Computed values

## cubic MgAl2O4 (Fd-3m, no. 227), spinel, shear system (111)[1-10], other stress components relaxed
r²SCAN results
remark: past the first instability in r2SCAN
length of the most stretched Al–O bond at 45.5% shear strain: 2.534 Å